orthorhombic RhC$_{4}$N$_{2}$H$_{4}$Br$_{2}$ [Cmmm] by rVV10 => min. optical phonon freq. at Γ (imag. as negative) -29.80 cm^-1